crystal  symmetry  case  functional  remark  phonon frequency at 50% cumulative lattice thermal conductivity [THz]  phonon mean free path (MFP) at which cumulative κ reaches 50% of the total [nm]
zinc-blende GaAs  F-43m, no. 216  B_i center, charge state -1, free-carrier scattering neglected, defect concentration 1 × 10²⁰ cm⁻³, T = 300 K, RTA  PBEsol (partly with r²SCAN force constants) + T-matrix and Boltzmann transport  the same calculation in r2SCAN missed its lab check on dopants that give free carriers; the defect's scattering is probably a little low; from a small supercell, whose images affect the defect strongly  0.99  210